Calculated properties

[HSEsol] V2Pt3 (I4/mmm), (110) surface, 7.6 Å film: computed energy gap = 0.00 eV
[HSE06] rhombohedral Pb3CdS2Se2(11-20) surface (R-3m), 10.4 Å thick film: computed energy gap = 1.15 eV